DFT results

With PBEsol+D3(BJ), we obtain for KCuH₂ (C2/m) a theoretical band gap of 1.16 eV. Calculations on Au substituting for Rh in TiRh₃ (P6₃/mmc) (1 out of 18) with HSE06 yield a density of states within about 0.4 eV of the Fermi level of 0.607 states/eV per atom. With LDA, we obtain for the neutral Mg vacancy in MgCo (Fd3̄m) (supercell size: 24 atoms) (remark: doubtful: the cells may differ in a second way, such as a distortion that only some of them made, so their differences needn't come from the stated change) a density of states within about 0.4 eV of the Fermi level of 1.114 states/eV per atom and a spin polarisation near the Fermi level of -43.47 %. Calculations on a (101̄0)-oriented LaZrPd₂Sb₂ surface (P3̄m1) (7.9 Å slab) with HSE06 yield a work function of 4.27 eV. When SrHfO3 (cubic perovskite, Pm-3m) is measured, the band gap is 6.1 eV. Calculations on SrHfO3 (Cmcm) with DSH yield a theoretical widest gap near the Fermi level of 7.002 eV and a theoretical gap between filled and empty levels of 7.002 eV. With vdW-DF3-opt2, we obtain for Ga substituting for Ge (site 8 of 9) in Ge₉C (R3m) (1 out of 36) (remark: doubtful: it includes the strain energy of another functional's geometry) a substitution energy of 0.16 eV. Calculations on the (100) surface of CsTaSBr4 (C2) (16.9 Å film) with vdW-DF-cx (remark: doubtful: it includes the strain energy of another functional's geometry) yield a surface energy of 0.14 J/m². Calculations on Cd substituting for Zn (site 1 of 4) in ZrTi₃Zn₈ (P3m1) (1 out of 24) with PBEsol yield a density of states within about 0.4 eV of the Fermi level of 0.717 states/eV per atom, a spin polarisation near the Fermi level of -12.42 %, a net spin moment of the cell of 13.23 μB and a largest spin moment on one atom of 1.061 μB. Calculations on neutral antisite Au on the La sublattice (site 1 of 3) in La₅Rh₂Au (Fmmm) (32-atom host supercell, chemical potentials taken from the elemental phases) with PET-OMat-S (machine-learned potential) yield a formation energy of -1.19 eV. With PBEsol, we obtain for Y₂FeGa₆ (Fm3̄m) a magnetic moment of 0.17 μB per atom. With PBEsol, we obtain for Pd substituting for Ag (next to 4 Ag, 5 Co and 3 Cu) in Co₂Ag₂Cu₃ (Cm) (1 out of 10) a substitution energy of -0.63 eV. Calculations on Au substituting for Si in Y5Si3 (P63/mcm) (1 in 12) with r2SCAN yield a substitution energy of 0.56 eV. Calculations on a (001)-oriented YNiAl₃ surface (Pnma) (21.1 Å slab) with r2SCAN yield a work function of 2.92 eV. Calculations on the (11-20) surface of CsLaTe2 (R3m) (9.3 Å film) with PBEsol+D3(BJ) yield an ionization energy of 4.09 eV. Calculations on a (110)-oriented MnFeAl₂ surface (Cmcm) (4.1 Å slab) with HSE06 (remark: doubtful) yield a work function of 4.32 eV. With PET-OMat-S (machine-learned potential), we obtain for YOs₂Si₂ (I4/mmm) a volume of 16.9 Å³ per atom. Calculations on a (110)-oriented CaLaCuGa surface (F4̄3m) (12.8 Å slab) with PBEsol yield a surface energy of 0.86 J/m². Calculations on Fe2SnPb3 (Fmm2) with r2SCAN yield a density of states within about 0.4 eV of the Fermi level of 0.574 states/eV per atom, a spin polarisation near the Fermi level of -35.52 % and a largest spin moment on one atom of 2.955 μB. Calculations on a sheet of ZrReS4 (C2/m) (1 layer) with BEEF-vdW yield a density of states within about 0.2 eV of the Fermi level of 0.471 states/eV per atom. With HSE06, we obtain for neutral antisite P on the As sublattice (site 2 of 3) in Ga₈P₅As₃ (P1) (32-atom host supercell, chemical potentials taken from the elemental phases) (remark: doubtful: it includes the strain energy of another functional's geometry) a formation energy of -0.10 eV. With PBEsol0, we obtain for RbInW₂O₈ (P3̄m1) a theoretical widest gap near the Fermi level of 7.186 eV and a theoretical gap between filled and empty levels of 7.186 eV. Calculations on Sn substituting for As in KAs₄O₆Br (P6/mmm) (1 out of 12) with HSE06 (remark: doubtful: it includes the strain energy of another functional's geometry) yield a substitution energy of 0.57 eV. With r2SCAN, we obtain for the neutral Li interstitial in CoBiAsO₅ (P1̄) (supercell size: 32 atoms) a largest shift of a host atom of 0.285 Å. Calculations on Ti substituting for Zr in YZrN₂ (R3̄m) (1 out of 7) with BEEF-vdW (remark: doubtful: it includes the strain energy of another functional's geometry) yield a substitution energy of 0.74 eV.